Simulation summary

[DFT-PBE] (010)-oriented Ni2AuAg surface (C2/m), 8.3 Å film: surface formation energy = 1.17 J/m²
[SevenNet-l3i5 (machine-learned potential)] (010)-oriented PtAu3 surface (C2/m), 5.7 Å film: surface formation energy = 1.29 J/m²
[DFT-PBEsol] Pd2LiBi (Fm-3m), (110) surface, 6.8 Å film: surface formation energy = 0.78 J/m²
[EAM (force field)] CuFe (R-3m), (11-20) surface, 8.7 Å film: surface formation energy = 1.70 J/m²
[MEAM (force field)] NiAl2 (Immm), (001) surface, 8.0 Å film: surface formation energy = 1.12 J/m²
[PET-OMat-S (machine-learned potential)] (100)-oriented PtNiGeSi surface (Pmn21), 8.7 Å film: surface formation energy = 1.28 J/m²
[DFT-PBEsol] (100)-oriented CsZr2As2 surface (I4/mmm), 6.8 Å film: surface formation energy = 0.97 J/m²
[MACE-MPA-0 (machine-learned potential)] CoNi2Al3 (P-3m1), (10-10) surface, 10.5 Å film: surface formation energy = 1.96 J/m²